Within r2SCAN, an H atom (neighbours Ga at 1.58 Å (which has 3 O); nearest O at 2.52 and 2.66 Å) at an O vacancy with one H 3.4 Å away (charge -1; as H on metal; the missing O was bonded to 1 In, 1 Ga and 2 Zn; the metals nearest to the vacant site are In at 1.4 Å, In at 2.1 Å, In at 2.1 Å, Zn at 3.0 Å and Ga at 3.4 Å) in amorphous phase of In-Ga-Zn-O with 4:2:3 cation stoichiometry (remark: such values missed their lab check, which had only other elements; a learned potential made the glass; metals trap two of the electrons, and in HSE06 such forms are almost never as stable as charge +1) is found to have a quadrupolar coupling C_Q(²H) of 0.066 MHz and an EFG asymmetry parameter η of 0.05.
An H atom (of a hydroxyl; nearest O at 0.984 and 1.71 Å; its O has Zn at 1.91 Å (which has 4 O), Zn at 1.96 Å (4 O)) at interstitial H (charge +1; as a hydroxyl; nearest metals Zn at 2.3 Å, Zn at 2.4 Å, Ga at 2.5 Å, Zn at 2.8 Å and Zn at 3.0 Å) in a-GaZnO (Ga:Zn = 1:2) was studied in LAK on r2SCAN geometries (remark: such values missed their lab check, which had only other elements; a learned potential made the glass), where its quadrupolar coupling C_Q(²H) equals 0.229 MHz and its EFG asymmetry parameter η equals 0.15.
An H atom (neighbours Ga at 1.61 Å (which has 2 O), Zn at 1.69 Å (3 O); nearest O at 2.41 and 2.44 Å) at an O vacancy with one H 2.2 Å away (charge -1; as H on metal; the missing O was bonded to 2 Ga and 1 Zn; the metals nearest to the vacant site are Ga at 1.2 Å, Zn at 1.9 Å, Ga at 2.4 Å, Ga at 2.7 Å and Zn at 3.1 Å) in a-GaZnO (Ga:Zn = 2:1) was studied in r2SCAN (remark: such values missed their lab check, which had only other elements; a learned potential made the glass; metals trap two of the electrons), where its quadrupolar coupling C_Q(²H) equals 0.091 MHz and its EFG asymmetry parameter η equals 0.30.
Within LAK on r2SCAN geometries, an H atom (neighbours Ga at 1.54 Å (which has 4 O); nearest O at 2.59 and 2.59 Å; H at 2.26 Å) at an O vacancy holding two H (charge 0; as two H on metals; the missing O was bonded to 1 In and 2 Ga; nearest metals Ga at 1.9 Å, Ga at 2.0 Å, In at 2.5 Å, In at 3.1 Å and In at 3.3 Å) in amorphous In-Ga oxide (In:Ga = 2:1) (remark: such values missed their lab check, which had only other elements; a learned potential made the glass) is found to have a quadrupolar coupling C_Q(²H) of 0.079 MHz and an EFG asymmetry parameter η of 0.06.
An H atom (neighbours Ga at 1.62 Å (which has 3 O), Zn at 1.77 Å (3 O); nearest O at 2.79 and 2.83 Å) at an O vacancy holding one H (charge +1; as H on metal; the missing O was bonded to 1 In, 1 Ga and 1 Zn; nearest metals Ga at 1.9 Å, Zn at 2.2 Å, Zn at 2.7 Å, In at 3.0 Å and Ga at 3.7 Å) in amorphous phase of In-Ga-Zn-O with 2:1:2 cation stoichiometry was studied in LAK on r2SCAN geometries (remark: such values missed their lab check, which had only other elements; a learned potential made the glass), where its quadrupolar coupling C_Q(²H) equals 0.081 MHz and its EFG asymmetry parameter η equals 0.22.
An H atom (of a hydroxyl; nearest O at 0.988 and 1.94 Å; its O has Ga at 1.97 Å (which has 5 O), In at 2.13 Å (4 O), In at 2.60 Å (6 O)) at interstitial H (charge +1; as a hydroxyl; nearest metals Ga at 2.5 Å, In at 2.6 Å, In at 2.9 Å, In at 3.0 Å and In at 3.1 Å) in a-InGaO (In:Ga = 3:1) was studied in r2SCAN (remark: such values missed their lab check, which had only other elements; a learned potential made the glass), where its quadrupolar coupling C_Q(²H) equals 0.229 MHz and its EFG asymmetry parameter η equals 0.06.
Within r2SCAN, an H atom (neighbours Ga at 1.63 Å (which has 4 O), In at 1.96 Å (5 O); nearest O at 2.53 and 2.58 Å) at an O vacancy holding one H (charge +1; as H on metal; the missing O was bonded to 1 In, 2 Ga and 1 Zn; nearest metals Ga at 1.8 Å, In at 2.0 Å, Ga at 2.6 Å, Zn at 3.1 Å and Ga at 3.2 Å) in amorphous phase of In-Ga-Zn-O with 3:2:1 cation stoichiometry (remark: such values missed their lab check, which had only other elements; a learned potential made the glass) is found to have a quadrupolar coupling C_Q(²H) of 0.069 MHz and an EFG asymmetry parameter η of 0.26.
An H atom (of a hydroxyl; nearest O at 0.994 and 1.65 Å; its O has In at 2.18 Å (which has 6 O), In at 2.21 Å (6 O), In at 2.44 Å (6 O)) at interstitial H (charge +1; as a hydroxyl; nearest metals Zn at 2.2 Å, In at 2.4 Å, In at 2.6 Å, Ga at 2.6 Å and In at 2.9 Å) in amorphous In-Ga-Zn oxide (In:Ga:Zn = 3:1:1) was studied in LAK on r2SCAN geometries (remark: such values missed their lab check, which had only other elements; a learned potential made the glass), where its quadrupolar coupling C_Q(²H) equals 0.197 MHz and its EFG asymmetry parameter η equals 0.13.
Within r2SCAN, an H atom (neighbours In at 1.80 Å (which has 3 O), In at 2.05 Å (4 O); nearest O at 2.25 and 2.74 Å) at an O vacancy holding one H (charge -1; as H on metal; the missing O was bonded to 4 In; nearest metals In at 1.5 Å, In at 2.1 Å, In at 2.2 Å, In at 2.5 Å and Zn at 3.7 Å) in amorphous In-Ga-Zn oxide (In:Ga:Zn = 5:1:6) (remark: such values missed their lab check, which had only other elements; a learned potential made the glass; it may ionize in a larger cell; metals trap two of the electrons, and in HSE06 such forms are almost never as stable as charge +1) is found to have a quadrupolar coupling C_Q(²H) of 0.056 MHz and an EFG asymmetry parameter η of 0.13.
Within r2SCAN, an H atom (of a hydroxyl; nearest O at 1.029 and 1.49 Å; its O has Ga at 1.84 Å (which has 4 O), In at 2.13 Å (6 O)) at interstitial H (charge -1; as a hydroxyl; nearest metals Ga at 2.1 Å, Ga at 2.3 Å, In at 2.4 Å, Zn at 2.7 Å and Zn at 3.2 Å) in amorphous phase of In-Ga-Zn-O with 2:3:1 cation stoichiometry (remark: such values missed their lab check, which had only other elements; a learned potential made the glass; the structure isn't a minimum in HSE06; metals trap two of the electrons, and in HSE06 such forms are almost never as stable as charge +1) is found to have a quadrupolar coupling C_Q(²H) of 0.132 MHz and an EFG asymmetry parameter η of 0.30.
Within HSE06 on r2SCAN geometries, an H atom (neighbours Zn at 1.70 Å (which has 3 O), Ga at 1.73 Å (4 O); nearest O at 2.35 and 2.50 Å) at interstitial H (charge -1; as H on metal; nearest metals Zn at 1.7 Å, Ga at 1.7 Å, Ga at 2.6 Å, Ga at 2.6 Å and Ga at 3.3 Å) in amorphous Ga-Zn oxide (Ga:Zn = 5:1) (remark: such values missed their lab check, which had only other elements; a learned potential made the glass; usually not the lowest form at this charge) is found to have a quadrupolar coupling C_Q(²H) of 0.057 MHz and an EFG asymmetry parameter η of 0.42.
An H atom (neighbours In at 1.81 Å (which has 4 O), In at 2.16 Å (5 O); nearest O at 2.44 and 2.71 Å) at an O vacancy holding two H (charge 0; as two H on metals; the missing O was bonded to 4 In; nearest metals In at 2.1 Å, In at 2.3 Å, In at 2.4 Å, In at 2.8 Å and Zn at 3.7 Å) in a-InZnO (In:Zn = 2:1) was studied in HSE06 on r2SCAN geometries (remark: such values missed their lab check, which had only other elements; a learned potential made the glass), where its quadrupolar coupling C_Q(²H) equals 0.057 MHz and its EFG asymmetry parameter η equals 0.18.
Within r2SCAN, an H atom (neighbours Zn at 1.75 Å (which has 3 O), In at 1.77 Å (4 O), Zn at 1.91 Å (4 O); nearest O at 2.44 and 2.64 Å) at an O vacancy holding one H (charge -1; as H on metal; the missing O was bonded to 1 In, 1 Ga and 2 Zn; nearest metals Zn at 1.3 Å, Ga at 1.9 Å, Zn at 1.9 Å, In at 2.6 Å and Ga at 3.2 Å) in amorphous InGaZnO4 (cooled at 3 K/ps) (remark: such values missed their lab check, which had only other elements; a learned potential made the glass; it may ionize in a larger cell; metals trap two of the electrons, and in HSE06 such forms are almost never as stable as charge +1) is found to have a quadrupolar coupling C_Q(²H) of 0.054 MHz and an EFG asymmetry parameter η of 0.60.
An H atom (neighbours Ga at 1.63 Å (which has 3 O), Ga at 1.83 Å (4 O); nearest O at 2.41 and 2.46 Å) at interstitial H (charge -1; as H on metal; nearest metals Ga at 1.6 Å, Ga at 1.8 Å, Ga at 3.3 Å, Ga at 3.3 Å and Ga at 3.4 Å) in glassy Ga2O3 was studied in HSE06 on r2SCAN geometries (remark: such values missed their lab check, which had only other elements; a learned potential made the glass; usually not the lowest form at this charge), where its quadrupolar coupling C_Q(²H) equals 0.082 MHz and its EFG asymmetry parameter η equals 0.19.
Within r2SCAN, an H atom (of a hydroxyl; nearest O at 0.989 and 1.89 Å; its O has Zn at 2.11 Å (which has 5 O), Zn at 2.13 Å (4 O), In at 2.32 Å (5 O)) at interstitial H (charge +1; as a hydroxyl; nearest metals Zn at 2.4 Å, Zn at 2.5 Å, Zn at 2.6 Å, In at 2.7 Å and Zn at 3.0 Å) in a-InZnO (In:Zn = 1:2) (remark: such values missed their lab check, which had only other elements; a learned potential made the glass) is found to have a quadrupolar coupling C_Q(²H) of 0.227 MHz and an EFG asymmetry parameter η of 0.07.
Within r2SCAN, an H atom (neighbours Ga at 1.64 Å (which has 3 O), Zn at 1.72 Å (3 O); nearest O at 2.56 and 2.75 Å) at an O vacancy holding one H (charge +1; as H on metal; the missing O was bonded to 1 Ga and 3 Zn; nearest metals Ga at 1.7 Å, Zn at 2.0 Å, Zn at 2.3 Å, Zn at 2.4 Å and Zn at 3.4 Å) in a-GaZnO (Ga:Zn = 1:5) (remark: such values missed their lab check, which had only other elements; a learned potential made the glass) is found to have a quadrupolar coupling C_Q(²H) of 0.066 MHz and an EFG asymmetry parameter η of 0.46.
Within LAK on r2SCAN geometries, an H atom (neighbours In at 1.78 Å (which has 4 O), In at 2.10 Å (4 O), Zn at 2.19 Å (4 O); nearest O at 2.28 and 2.66 Å) at an O vacancy holding two H (charge 0; as two H on metals; the missing O was bonded to 1 In, 1 Ga and 2 Zn; nearest metals Ga at 1.8 Å, Zn at 2.1 Å, In at 2.4 Å, Zn at 2.6 Å and Ga at 3.3 Å) in amorphous phase of In-Ga-Zn-O with 1:1:4 cation stoichiometry (remark: such values missed their lab check, which had only other elements; a learned potential made the glass) is found to have a quadrupolar coupling C_Q(²H) of 0.049 MHz and an EFG asymmetry parameter η of 0.57.
Within HSE06 on r2SCAN geometries, an H atom (of a hydroxyl; nearest O at 1.039 and 1.48 Å; its O has Zn at 2.06 Å (which has 4 O), In at 2.08 Å (5 O), Zn at 2.26 Å (5 O)) at an O vacancy holding two H (charge +2; as one H on metal and a hydroxyl; the missing O was bonded to 3 In and 1 Zn; nearest metals In at 2.0 Å, Zn at 2.3 Å, In at 2.4 Å, In at 2.8 Å and Zn at 2.8 Å) in amorphous phase of In-Ga-Zn-O with 2:1:3 cation stoichiometry (remark: such values missed their lab check, which had only other elements; a learned potential made the glass) is found to have a quadrupolar coupling C_Q(²H) of 0.119 MHz and an EFG asymmetry parameter η of 0.14.
An H atom (of a hydroxyl; nearest O at 0.970 and 2.43 Å; its O has In at 2.18 Å (which has 6 O), In at 2.19 Å (6 O)) at interstitial H (charge +1; as a hydroxyl; nearest metals In at 2.7 Å, In at 2.8 Å, Zn at 2.9 Å, Zn at 2.9 Å and Ga at 3.1 Å) in amorphous phase of In-Ga-Zn-O with 1:1:2 cation stoichiometry was studied in r2SCAN (remark: such values missed their lab check, which had only other elements; a learned potential made the glass), where its quadrupolar coupling C_Q(²H) equals 0.289 MHz and its EFG asymmetry parameter η equals 0.03.
An H atom (neighbours Ga at 1.60 Å (which has 3 O), Zn at 1.96 Å (3 O); nearest O at 2.67 and 2.73 Å) at an O vacancy holding one H (charge -1; as H on metal; the missing O was bonded to 1 In, 1 Ga and 1 Zn; nearest metals Ga at 1.8 Å, Zn at 2.1 Å, In at 2.6 Å, Zn at 3.0 Å and Ga at 3.2 Å) in amorphous phase of In-Ga-Zn-O with 1:2:1 cation stoichiometry was studied in HSE06 on r2SCAN geometries (remark: such values missed their lab check, which had only other elements; a learned potential made the glass; it may ionize in a larger cell; metals trap two of the electrons, and in HSE06 such forms are almost never as stable as charge +1), where its quadrupolar coupling C_Q(²H) equals 0.078 MHz and its EFG asymmetry parameter η equals 0.12.
Within r2SCAN, an H atom (of a hydroxyl; nearest O at 0.997 and 1.61 Å; its O has Ga at 2.02 Å (which has 3 O), Zn at 2.03 Å (5 O), Ga at 2.12 Å (5 O)) at interstitial H (charge -1; as a hydroxyl; nearest metals Ga at 2.5 Å, Zn at 2.5 Å, Zn at 2.6 Å, Ga at 2.7 Å and In at 2.9 Å) in amorphous phase of In-Ga-Zn-O with 1:3:2 cation stoichiometry (remark: such values missed their lab check, which had only other elements; a learned potential made the glass; metals trap two of the electrons, and in HSE06 such forms are almost never as stable as charge +1; includes a lasting rearrangement of the glass) is found to have a quadrupolar coupling C_Q(²H) of 0.195 MHz and an EFG asymmetry parameter η of 0.02.
Within LAK on r2SCAN geometries, an H atom (neighbours Ga at 1.76 Å (which has 3 O), Ga at 1.77 Å (3 O); nearest O at 2.67 and 2.69 Å) at an O vacancy holding one H (charge +1; as H on metal; the missing O was bonded to 3 Ga; nearest metals Ga at 1.8 Å, Ga at 2.0 Å, Ga at 2.5 Å, Ga at 3.4 Å and In at 3.6 Å) in amorphous In-Ga-Zn oxide (In:Ga:Zn = 1:4:1) (remark: such values missed their lab check, which had only other elements; a learned potential made the glass) is found to have a quadrupolar coupling C_Q(²H) of 0.058 MHz and an EFG asymmetry parameter η of 0.43.
Within r2SCAN, an H atom (of a hydroxyl; nearest O at 0.998 and 1.75 Å; its O has Ga at 1.97 Å (which has 4 O), Ga at 1.98 Å (5 O), In at 2.42 Å (6 O)) at interstitial H (charge -1; as a hydroxyl; nearest metals Ga at 2.3 Å, Ga at 2.5 Å, Ga at 2.5 Å, Ga at 2.6 Å and In at 3.0 Å) in a-InGaO (In:Ga = 1:2) (remark: such values missed their lab check, which had only other elements; a learned potential made the glass; metals trap two of the electrons, and in HSE06 such forms are almost never as stable as charge +1; includes a lasting rearrangement of the glass) is found to have a quadrupolar coupling C_Q(²H) of 0.198 MHz and an EFG asymmetry parameter η of 0.08.
An H atom (of a hydroxyl; nearest O at 0.989 and 1.76 Å; its O has Zn at 2.02 Å (which has 4 O), Zn at 2.08 Å (4 O), In at 2.46 Å (5 O)) at interstitial H (charge +1; as a hydroxyl; nearest metals Zn at 2.2 Å, Zn at 2.4 Å, Ga at 2.4 Å, In at 2.7 Å and Zn at 2.8 Å) in amorphous phase of In-Ga-Zn-O with 1:3:6 cation stoichiometry was studied in r2SCAN (remark: such values missed their lab check, which had only other elements; a learned potential made the glass), where its quadrupolar coupling C_Q(²H) equals 0.224 MHz and its EFG asymmetry parameter η equals 0.04.